Computed values

the Li-Mg-Ga compound Li$_2$MgGa [F$\bar{4}$3m] (wavelength: 633, thickness: 10) was studied in PBEsol, for the best-conducting or the mean polarisation, where its lowest plasmon energy for the electric field along the most conductive direction or averaged over directions equals 1.66 eV. Within r2SCAN, for the best-conducting or the mean polarisation, Hf19N18 [R-3] (wavelength: 633, thickness: 10) (remark: above a zero of ε1 at 3.57 eV that is too damped to count) is found to have a lowest plasmon energy for the electric field along the most conductive direction or averaged over directions of 18.98 eV. Y$_4$P$_2$S [R$\bar{3}$m] was studied in r2SCAN, for the best-conducting or the mean polarisation (remark: above a zero of ε1 at 1.15 eV that is too damped to count), where its lowest plasmon energy for the electric field along the most conductive direction or averaged over directions equals 15.91 eV. the Sr-La-Pt compound Sr$_7$LaPt$_2$ [Cmmm] was studied in r2SCAN, for the best-conducting or the mean polarisation (remark: above a zero of ε1 at 3.69 eV that is too damped to count), where its lowest plasmon energy for the electric field along the most conductive direction or averaged over directions equals 7.49 eV. tantalum selenide (Ta$_3$Se$_2$) [I4/mmm] was studied in r2SCAN+rVV10, for the best-conducting or the mean polarisation (remark: above a zero of ε1 at 2.81 eV that is too damped to count), where its lowest plasmon energy for the electric field along the most conductive direction or averaged over directions equals 21.87 eV. Within r2SCAN+rVV10, for the best-conducting or the mean polarisation, rock-salt neodymium monotelluride (remark: above a zero of ε1 at 2.11 eV that is too damped to count) is found to have a lowest plasmon energy for the electric field along the most conductive direction or averaged over directions of 10.35 eV. Within r2SCAN, for the best-conducting or the mean polarisation, the Sr-Zn-Al compound SrZn$_3$Al$_2$ [P6/mmm] is found to have a lowest plasmon energy for the electric field along the most conductive direction or averaged over directions of 12.58 eV. the Na-Pd-Au compound Na$_2$PdAu$_3$ [R$\bar{3}$m] was studied in r2SCAN, for the best-conducting or the mean polarisation, where its lowest plasmon energy for the electric field along the most conductive direction or averaged over directions equals 6.86 eV. Zr3S4 [Cmmm] was studied in r2SCAN, for the best-conducting or the mean polarisation (remark: above a zero of ε1 at 2.62 eV that is too damped to count), where its lowest plasmon energy for the electric field along the most conductive direction or averaged over directions equals 20.30 eV. lanthanum silver nickel oxide (La$_2$Ag$_2$NiO$_4$) [P4/mmm] was studied in r2SCAN, for the best-conducting or the mean polarisation (remark: above a zero of ε1 at 2.12 eV that is too damped to count), where its lowest plasmon energy for the electric field along the most conductive direction or averaged over directions equals 11.48 eV. Within r2SCAN, for the best-conducting or the mean polarisation, the Zr-Tc compound Zr$_{13}$Tc$_2$ [I4/m] (remark: above a zero of ε1 at 1.94 eV that is too damped to count) is found to have a lowest plasmon energy for the electric field along the most conductive direction or averaged over directions of 16.64 eV. Y$_6$Sr$_2$SbSe$_7$ [Fm$\bar{3}$m] (wavelength: 555, thickness: 200) was studied in PBEsol, for the best-conducting or the mean polarisation (remark: above a zero of ε1 at 1.82 eV that is too damped to count), where its lowest plasmon energy for the electric field along the most conductive direction or averaged over directions equals 14.07 eV. Within r2SCAN, for the best-conducting or the mean polarisation, the Li-Zr-Ga-Al compound Li$_4$ZrGa$_6$Al$_9$ [R$\bar{3}$m] is found to have a lowest plasmon energy for the electric field along the most conductive direction or averaged over directions of 14.82 eV. Within r2SCAN, for the best-conducting or the mean polarisation, the La-Pt compound LaPt [Cmcm] (remark: above a zero of ε1 at 1.60 eV that is too damped to count) is found to have a lowest plasmon energy for the electric field along the most conductive direction or averaged over directions of 11.22 eV. Within r2SCAN+rVV10, for the best-conducting or the mean polarisation, Y$_3$CaTe$_3$I$_2$ [P3m1] is found to have a lowest plasmon energy for the electric field along the most conductive direction or averaged over directions of 1.88 eV. WNb$_3$Te$_7$Se [R3m] was studied in r2SCAN, for the best-conducting or the mean polarisation (remark: above a zero of ε1 at 0.65 eV that is too damped to count), where its lowest plasmon energy for the electric field along the most conductive direction or averaged over directions equals 19.24 eV. platinum aluminum oxide (PtAlO$_2$) [R$\bar{3}$m] was studied in r2SCAN, for the best-conducting or the mean polarisation (remark: above a zero of ε1 at 2.20 eV that is too damped to count), where its lowest plasmon energy for the electric field along the most conductive direction or averaged over directions equals 5.35 eV. Within r2SCAN, for the best-conducting or the mean polarisation, the Li-Cu-Zn compound Li$_2$Cu$_5$Zn$_5$ [Pmm2] is found to have a lowest plasmon energy for the electric field along the most conductive direction or averaged over directions of 13.05 eV. Within r2SCAN, for the best-conducting or the mean polarisation, cesium potassium germanide (Cs$_3$KGe) [I$\bar{4}$3m] (wavelength: 555, thickness: 200) (remark: above a zero of ε1 at 1.74 eV that is too damped to count) is found to have a lowest plasmon energy for the electric field along the most conductive direction or averaged over directions of 3.61 eV. Sr$_2$Te$_5$Cl$_2$ [Cmcm] was studied in r2SCAN, for the best-conducting or the mean polarisation, where its lowest plasmon energy for the electric field along the most conductive direction or averaged over directions equals 4.06 eV. lanthanum aluminum iodide (La$_4$Al$_3$I$_6$) [P$\bar{3}$1m] (wavelength: 555, thickness: 200) was studied in r2SCAN, for the best-conducting or the mean polarisation (remark: above a zero of ε1 at 0.62 eV that is too damped to count), where its lowest plasmon energy for the electric field along the most conductive direction or averaged over directions equals 14.11 eV. Within r2SCAN+rVV10, for the best-conducting or the mean polarisation, Y$_5$GeTe$_4$ [I4/m] is found to have a lowest plasmon energy for the electric field along the most conductive direction or averaged over directions of 1.49 eV. copper dialuminide (CuAl$_2$) [Immm] was studied in r2SCAN, for the best-conducting or the mean polarisation, where its lowest plasmon energy for the electric field along the most conductive direction or averaged over directions equals 16.31 eV. Y$_2$LaSr$_2$Se$_4$I$_2$ [P$\bar{3}$m1] was studied in r2SCAN+rVV10, for the best-conducting or the mean polarisation, where its lowest plasmon energy for the electric field along the most conductive direction or averaged over directions equals 1.81 eV.